DFT results

| compound | space group | method | result | lab value |
|---|---|---|---|---|
| monoclinic AgO | - | HSE | calculated energy band gap 0.9 eV | band gap = 0.7 eV (monoclinic) |
| orthorhombic CsNi12Be8CdAs4 | Pmmm, orthorhombic | r²SCAN | ρ 6.43 g cm⁻³; decomposition energy (negative if stable) 68 meV/atom; E_coh per atom 4.19 eV/atom; Fermi-level density of states 0.43 per eV per atom | - |